Computed values

A chromium dopant on a vanadium site in cubic VRh3 in Pm-3m (on 1 of 8 sublattice sites) was studied in SevenNet-l3i5 (machine-learned potential), where its ΔE_sub equals 0.93 eV.

hexagonal Mg4Ir2GeSi in P-6m2 was studied in DFT (r2SCAN), where its electronic density of states near the Fermi level (within about 0.4 eV) equals 0.254 states/eV per atom.

the (11-20) trigonal BaMgAu2Al2 surface in P-3m1 (4.5 Å thick layer) was studied in DFT (PBEsol), where its computed bandgap equals 0.00 eV.

An aluminum dopant on a germanium site (next to 2 Si and 2 Sn) in monoclinic Sn3Ge2Si7 in Pm (on 1 of 4 sublattice sites) was studied in hybrid DFT (HSE06) (remark: doubtful: it includes the strain energy of another functional's geometry), where its ΔE_sub equals 0.57 eV.

monoclinic La3NOS2 in C2/m was studied in DFT (PBEsol), where its lowest zone-center optical phonon frequency (negative if imaginary) equals 62.66 cm^-1.

A zinc dopant on an iridium site in D019 WIr3 in P6_3/mmc (on 1 of 18 sublattice sites) was studied in DFT (r2SCAN), where its electronic density of states near the Fermi level (within about 0.4 eV) equals 0.548 states/eV per atom.

hexagonal Zr6Al2P in P-62m was studied in DFT (PBEsol), where its single-crystal elastic constant C33 equals 171.0 GPa, its single-crystal elastic constant C44 equals 61.41 GPa, its ν (Hill average) equals 0.292, its polycrystalline longitudinal sound velocity equals 5.781 km s⁻¹, its transverse sound velocity v_t of the polycrystalline aggregate equals 3.134 km s⁻¹ and its θ_D^el equals 384.5 K.

A rubidium dopant on a francium site in rhombohedral FrNa2Cu3P2 in R-3m (on 1 of 4 sublattice sites) was studied in DFT (PBEsol), where its ΔE_sub equals -0.12 eV.

the (0001) trigonal Rh2In3 surface in P-3m1 (10.9 Å thick layer) was studied in DFT (LDA), where its electron work function equals 4.60 eV.

orthorhombic IrIn2BiO8 in Cmmm was studied in hybrid DFT (HSE06) (remark: not the ground state; doubtful), where its computed largest gap near E_F equals 1.413 eV.

Within DFT (PBEsol), orthorhombic La2CoO4 in Cmce (remark: doubtful) is found to have a heat of formation of -2.69 eV/atom.

monoclinic TiNi3Si8 in C2/m was studied in DFT (LDA), where its electronic density of states near the Fermi level (within about 0.4 eV) equals 0.398 states/eV per atom.

Within DFT (PBEsol), CoNiGe4 in Fmmm is found to have an electronic density of states near the Fermi level (within about 0.4 eV) of 0.394 states/eV per atom.

Within BEEF-vdW, a neutral cobalt antisite on the ruthenium site in tetragonal RuCo2Cu in P4/mmm (32-atom supercell, referenced to the pure elements) (remark: doubtful: it includes the strain energy of another functional's geometry) is found to have a formation enthalpy of -0.57 eV.

Within DFT (r2SCAN), a film, in (110) orientation, of ScAuAgGa (~9 Å thick, outermost Ag replaced by Li) (remark: doubtful: the average over energy may be far from the value at the Fermi level itself, and can even change the other way) is found to have an electronic density of states near the Fermi level (within about 0.2 eV) of 0.446 states/eV per atom.

A neutral oxygen vacancy in rhombohedral HgB2SnO6 in R-3 (40-atom host supercell) was studied in GW (G0W0@r2SCAN), where its computed largest gap near E_F equals 3.453 eV and its computed gap between the highest occupied and lowest unoccupied levels equals 3.453 eV.